| Formula | Case | Method | Remark | Base-10 logarithm of the uptake rate on W(110) relative to SiO$_{2}$ at 150 °C | Base-10 logarithm of the uptake rate on W(110) relative to SiO$_{2}$ at 250 °C |
|---|---|---|---|---|---|
| clean tungsten (110) versus OH-terminated amorphous SiO$_{2}$ (4.1 OH/nm²) | initial uptake of (cyclopentadienyl)trimethoxohafnium after the inhibitor acetic acid (100 Pa; a full layer wherever it stays), precursor at 10 Pa | transition-state theory on r²SCAN+rVV10 (no better than guessing on published processes) | this method missed its lab check on sticking probabilities; first steps on ideal surfaces, not a film's selectivity; one patch of a glass that a learned potential made; the slab has a lower form; this approach missed its lab check on selectivity; uptake on SiO2 may be too low; uptake on W(110) is rough | -30.9 | -25.2 |